Computed values

Compound & Symmetry & Theory & Result \\
\hline
Ba3Ho4O9 & R32 & r²SCAN & average partial charge on barium by Bader partitioning 1.53 e; average partial charge on holmium by Bader partitioning 2.12 e; average partial charge on oxygen by Bader partitioning -1.45 e \\
C4H32N2O20P4Zn & P-1 & r2SCAN+rVV10 & average partial charge on nitrogen by Bader partitioning -1.17 e; average partial charge on hydrogen by Bader partitioning 0.51 e; average partial charge on zinc by Bader partitioning 1.44 e; average partial charge on carbon by Bader partitioning -0.45 e; average partial charge on phosphorus by Bader partitioning 3.65 e; average partial charge on oxygen by Bader partitioning -1.41 e \\
Au4Ga2Mg3 & C2/m & r²SCAN & average partial charge on magnesium by Bader partitioning 1.63 e; average partial charge on gold by Bader partitioning -1.33 e; average partial charge on gallium by Bader partitioning 0.22 e \\
Ac2H5 & I4_1/amd & r²SCAN & average partial charge on actinium by Bader partitioning 1.85 e; average partial charge on hydrogen by Bader partitioning -0.74 e \\
CuHf3Sb2Zr3 & P-62m & r²SCAN & average partial charge on hafnium by Bader partitioning 0.90 e; average partial charge on zirconium by Bader partitioning 1.04 e; average partial charge on copper by Bader partitioning -2.09 e; average partial charge on antimony by Bader partitioning -1.86 e \\
TlAg3S2 & Pbcn & r²SCAN & average partial charge on thallium by Bader partitioning 0.56 e; average partial charge on silver by Bader partitioning 0.35 e; average partial charge on sulfur by Bader partitioning -0.80 e \\
Br6CsNaW & P-31c & r2SCAN+U+rVV10 & average partial charge on cesium by Bader partitioning 0.88 e; average partial charge on sodium by Bader partitioning 0.87 e; average partial charge on tungsten by Bader partitioning 1.88 e; average partial charge on bromine by Bader partitioning -0.60 e \\
Hf2Sc3Zn3 & Immm & r²SCAN & average partial charge on scandium by Bader partitioning 1.42 e; average partial charge on hafnium by Bader partitioning -0.05 e; average partial charge on zinc by Bader partitioning -1.38 e \\